DFT results

ωB97M-V/SMD//B3LYP-D4 run on first reaction intermediate formed when H3PO4 breaks the Nb-O bond of NbO(OH)2-ONbO(OH)2 (a model cluster for Nb2O5) in water, 3 further explicit waters, etchant at 1 mol/L, a path on which the metal first binds the new group; at this point: with the bond whole and a new group other than water on the metal finished: Wiberg index of the scissile Nb–O bond to the leaving group = 0.82, central Nb atomic charge (IAO) = 1.82 e, IAO charge on the leaving O = -0.80 e
r²SCAN run on a-Ga-Zn-O (cation ratio Ga:Zn = 2:1), Zn atom (bonded to 4 O; 3.63 Å from the defect) at an O vacancy (charge 0; the missing O was bonded to 3 Ga; nearest metals Ga at 1.6 Å, Ga at 1.7 Å, Ga at 2.4 Å, Ga at 2.8 Å and Zn at 3.1 Å) (remark: not checked against measurements; a learned potential made the glass; includes a lasting rearrangement of the glass; with the core hole its sign may differ) finished: initial-state Zn 1s core-level shift (CLS) from the mean Zn binding energy in the defect-free film = 0.49 eV, Zn 1s binding energy shift without final-state effects, relative to the same atom in the absence of the defect = 0.02 eV
r²SCAN+rVV10 run on monoclinic (P21/c) ZrO2 with Mo on 12.5% of the cation sites and compensating vacancies on 6.25% of the cation sites, stress-free, one quasi-random Zr26Mo4O64 cell finished: mean net Bader charge of Mo = 2.82 e, mean net Bader charge of Zr = 2.68 e, mean net Bader charge of O = -1.27 e
ωB97M-V//r²SCAN+rVV10 run on amorphous Si3N4 with surface densities of 4.3 NH2 and 4.3 NH per nm², reaction EtSH → SEt* + H* (by S-H scission, opening one of the surface's Si-N bonds; EtSH = ethanethiol), 1.16 nm² cell (remark: r2SCAN+rVV10 missed its lab check on barriers; its edge-sharing tetrahedra may be unusually reactive; one patch of a glass that a learned potential made; the slab has a lower form) finished: transition-state energy relative to the adsorbed state = 0.87 eV, saddle-point energy relative to the isolated reactants = 0.23 eV
r²SCAN+rVV10 run on α-PbO2-type TiO2 supercell of 8 formula units with 4 Ti replaced by In and another 4 by Ta, lowest arrangement found, stress-free (remark: this method missed its lab check; these methods wrongly put other TiO2 phases below rutile; the α-PbO2-type cell's phonons weren't tested) finished: relative energy (rutile = 0) = -138.4 meV per formula unit
RPBE//r²SCAN+rVV10 run on silanol-terminated SiO2(101) in the α-cristobalite structure, αOH = 4.9 OH/nm² (single silanols only), reaction O-Sn(NMe2)3* + H2O → O-Sn(NMe2)2(OH)* + HNMe2 (co-reactant's ligand exchange; following O-H* + Sn(NMe2)4 → O-Sn(NMe2)3* + HNMe2; the grafted Sn is bonded to one O of the surface), 1.63 nm² cell (remark: not checked against measurements) finished: adsorption energy before reaction, E(adsorbed) − E(separated) = -0.34 eV, energy change on going from the separated reactants to the separated products = -0.46 eV, energy of the separated products relative to the separated reactants, at the best site found = -0.59 eV, ΔE_rxn from the separated reactants to the adsorbed products, prior to desorption = -0.21 eV, product desorption energy = -0.25 eV
r²SCAN+rVV10//rev-vdW-DF2 run on CH2NH on the Al/Sc-terminated (111) surface of Al3Sc (remark: the same calculation in rev-vdW-DF2 missed its lab check on binding energies) finished: G_ads (harmonic), 10 Pa, 200 °C = -1.00 eV, G_ads (harmonic), 10 Pa, 300 °C = -0.74 eV, G_ads (harmonic), 10 Pa, 400 °C = -0.47 eV
ωB97M-V//ωB97X-D3(BJ) run on gaseous AlH2(nPr), name: dihydrido(propyl)aluminium finished: Al 3p character of the excess-electron orbital in the relaxed anion = 74 %, Al 3s character of the excess-electron orbital in the relaxed anion = 11 %, H 1s character of the excess-electron orbital in the relaxed anion = 6 %, fraction of the relaxed anion's excess-electron orbital outside the occupied free-atom shells = 6 %, RMS orbital radius of the additional electron in the relaxed negative ion = 2.3 Å
r²SCAN+rVV10 run on Mo(110) with a terrace F coverage of 0.9 nm⁻², etch step *MoOF2 + *F → MoOF3(g) (the Mo is an adatom, and takes F from the terrace), 1.12 nm² cell (remark: a structure isn't fully relaxed; the open-shell product is less sure) finished: zero-point vibrational energy correction to the reaction energy, final state the separated products = -0.03 eV
PBEsol ΔSCF on r²SCAN+rVV10 geometries run on Al2O3(0001) (α phase, clean surface), F atom (in F4W; bonded to W; one of 3 alike) of reacted WF6 (split into F4W (on Al and O) and 2 × F (on Al)), coverage 0.73 per nm² (remark: not checked against measurements; other products may be lower; less sure, as electrons probably drifted into a level that the hole pulls down) finished: F 1s core-electron binding energy shift (ΔCEBE) relative to F bound to W in an isolated WF6 molecule = -2.86 eV
PBEsol on rescaled r²SCAN geometries run on RuAl in Pm-3m, free-standing wire, 0.57 nm across and running along [111],, 10 atoms per repeat, as Al5Ru5 finished: electronic density of states at the Fermi energy, N(EF) = 1.06 states/(eV atom)
r²SCAN+rVV10//rev-vdW-DF2 run on reaction Ru(Me-amd)(CO)2* → Ru(CO)2* + Me-amd* on Ru(10-11), Me-amd: N,N'-dimethylacetamidinate (remark: this method puts whole depositions too far uphill) finished: ΔEr (each adsorbed species calculated separately) = -0.62 eV